Calculated properties

formula & space group & case & method & remark & surface energy [J/m2] \\
\hline
HfTi$_7$N$_4$(0 1 0) & Imm2 & film thickness 6.9 Å & DFT (r2SCAN) & - & 2.47 \\
Cu$_2$HgGeS$_3$Te(0 1 0) & Cm & film thickness 4.0 Å & DFT (r2SCAN) & - & 0.41 \\
Fe$_2$Pd$_8$Ag(1 0 0) & C2/m & film thickness 13.2 Å & DFT (PBEsol) & - & 2.13 \\
MnRhTe(1 1 0) & F$\bar{4}$3m & film thickness 8.6 Å & hybrid DFT (HSE06) & doubtful: it includes the strain energy of another functional's geometry & 0.92 \\